Task: estimate the HSE06 result for C_Si near the SiO2/4H-SiC heterointerface, model 3 with both polar faces (Si face ((0001)) of 4H-SiC in contact with SiO2, interface 1, 0.8 Å in on the 4H-SiC side, 3 C + 1 O neighbours bonded) (remark: one site in one model; this method missed its lab check; includes rebonding).
Answer: vertical -1 → 0 trap level referenced to the VBM of 4H-SiC 1.25 eV, relaxation energy after the vertical transition from charge -1 to 0 1.14 eV and configuration-coordinate difference ΔQ between the 0 and -1 charge states 12.0 amu^½ Å